Formula, Space group, Method, Mismatch between 5 × 10⁻⁶/K and the mean linear thermal expansion from 300 to 1000 K by HSE06 [10⁻⁶/K]
BaO10Si3Y2, "P2_1/m, monoclinic", derived from first-order quasi-harmonic phonons in HSE06 (with r2SCAN's k-mesh correction), 1.1